Calculated properties

formula & symmetry & case & method & remark & result & experimental value \\
\hline
SnSSe & P1 & Ga substituting for Sn (next to 5 S and 1 Se), 1 in 8 & SevenNet-0+D3(BJ) (machine-learned potential) & - & substitution energy 0.2 eV & - \\
zinc-blende GaAs & F-43m & (110) surface, 8.1 Å film & GGA-PBEsol & doubtful: it includes the strain energy of another functional's geometry & surface energy 0.7 J m-2 & surface energy = 0.86 J/m² (zinc-blende, (110) face) \\
Bi$_{4}$Sb$_{2}$Se$_{9}$ & - & sheet & PET-OMAD-S (machine-learned potential) & - & enthalpy of formation -0.3 eV/atom & - \\
wurtzite GaN & P63mc & (10-10) surface, 11.0 Å film & HSE06@PBE & - & calculated smallest direct gap 2.841 eV & bulk GaN (P63mc): band gap = 3.39 eV (bulk) \\
CdHg$_{4}$S$_{5}$ & R3m, no. 160 & (11$\bar{2}$0) facet, 6.2 Å thick layer & GGA-PBEsol & - & valence band maximum below the vacuum level 5.6 eV & - \\
indium monoarsenide (InAs) & R$\bar{3}$m, no. 166 & Cd$_{In}$, (111)-oriented, in-plane biaxial strain of +0.8%, 1 of 16 sites doped & MACE-MPA-0 (machine-learned potential) & - & substitution energy 0.3 eV & - \\
carbon (C) & R$\bar{3}$, no. 148 & (10$\bar{1}$1) facet, 13.4 Å layer with hydrogen surface passivation & PET-MAD-S 1.6 (machine-learned potential) & - & surface formation energy with respect to the bulk and H$_{2}$ molecules -1.671 J m-2 & - \\
SrCu2O3 & Pmmn & - & GGA-PBE & - & lattice parameter along the a axis 3.978 Å; b-axis length 11.57 Å; lattice parameter c 3.575 Å & - \\
Ge$_{3}$Si$_{13}$ & Cm, no. 8 & V$_{Ge}^{0}$ (next to 3 Ge and 1 Si), supercell size: 32 atoms, chemical potential limit: Ge-rich & GGA-PBE & doubtful: it includes the strain energy of another functional's geometry & defect formation enthalpy ΔH$_{f}$ 2.3 eV & - \\
AgCuSn & I4/mmm & Au substituting for Cu, 25% Au & WC & - & electronic DOS in a window of about ±0.4 eV centered on the Fermi energy 0.334 states/eV per atom & - \\
magnesium metasilicate (MgSiO$_{3}$) & C2/m, no. 12 & (100) facet, 10.3 Å thick layer & HSE06@PBE & - & electron affinity χ 2.9 eV & - \\
NiAs-type palladium monoantimonide & - & (11$\bar{2}$0) facet, 8.1 Å thick layer & AM05 & - & workfunction 4.6 eV & - \\